DFT results

When the reaction Si-H* + SiMe3(NHSiMe3) → Si-SiMe3* + SiMe3(NH2) (ligand exchange on a hydrogen-ended surface) on Si(100)-(2×1), with one H on each dimer atom (1.18 nm² cell) is calculated with r²SCAN+rVV10, the length of the new Si-Si bond in the product is 2.37 Å.
We ran r²SCAN+rVV10 on the reaction SiH2(g) + H* → SiH3* (insertion in a surface bond) at a surface Si atom on H-covered 4H-SiC(11-20) (1.07 nm² cell) and found that its length of the newly formed Si-Si bond in the product is 2.36 Å and its new Si-H bond length in the product is 1.49 Å.
When the reaction SiH4(g) → SiH3* + H* (dissociative adsorption) at the two atoms of one dimer (bare Si and bare Si) on clean Si(001)-(2×1) surface with one Ge substituted just below the reaction site (2.36 nm² cell) is calculated with r²SCAN+rVV10, the length of the newly formed Si-Si bond in the product is 2.34 Å and the new H-Si bond length in the product is 1.49 Å.